substitutional Ta on the Ti site 4.2 Å below the Si-terminated C49-TiSi₂(021) surface, axes a < c < b; BEEF-vdW on rescaled rev-vdW-DF2 geometries (remark: the same calculation in rev-vdW-DF2 missed its lab check on pure metals; the real surface would probably be partly covered by its own adatoms); substitution energy (Ta taken from solid Ta, Ti returned to solid Ti): 0.48 eV; segregation energy (from the like site 4.5 Å deep, negative if this site is favored): -0.07 eV